Calculated properties

compound & case & theory & remark & result \\
\hline
near-interface Si dangling-bond defect in HfO2/Si(001) (three Si neighbors) after substitution of P for the undercoordinated atom & 0.7 Å from the bottom HfO2/Si(001) interface (interface 2), on the Si side & r²SCAN & one site in one model; not checked against measurements & passivation reaction energy (negative if exothermic) exchanging atoms with black P and Si (Fermi level at mid-gap of Si) -1.05 eV \\
a Si dangling bond (backed by two O and one Si) with P in place of the Si near the interface of SiO2 on Si0.75Ge0.25(110) strained to Si & 1.4 Å into the amorphous SiO2 from interface 1 & r²SCAN & one site in one model; not checked against measurements & passivation reaction energy (negative if exothermic) exchanging atoms with black P and Si (Fermi level at mid-gap of Si0.75Ge0.25) 0.64 eV \\
a Si dangling bond (backed by two O and one Si) with P in place of the Si near the interface of SiO2 on Si(110) & 1.4 Å into the amorphous SiO2 from interface 1 & r²SCAN & one site in one model; not checked against measurements & passivation reaction energy (negative if exothermic) exchanging atoms with black P and Si (Fermi level at mid-gap of Si) 0.64 eV \\
P substituting for the Si atom at a dangling-bond site (three C back bonds) near the interface between SiO2 and the polar faces of 4H-SiC & depth 0.8 Å in the 4H-SiC, SiO2 on Si-face (0001), interface 1 & HISS & one site in one model; not checked against measurements & passivation reaction energy (negative if exothermic) exchanging atoms with black P and Si (Fermi level at mid-gap of 4H-SiC) -0.02 eV \\